First-principles data

[r²SCAN+rVV10] H-saturated Si(001)-(2×1) surface, reaction Ga(CH3)3(g) + H* → Ga(CH3)2* + CH4(g) (exchange with a surface group; the two bonds swap partners) at a surface Ge atom next to Ge, 2.36 nm² cell: TS bond length of the new Ga-Ge bond = 2.77 Å, TS bond length of the new C-H bond = 1.58 Å, TS bond length of the scissile Ga-C bond = 2.16 Å, TS bond length of the scissile Ge-H bond = 1.87 Å, lower bound on the imaginary barrier frequency ω‡ = 1055 cm^-1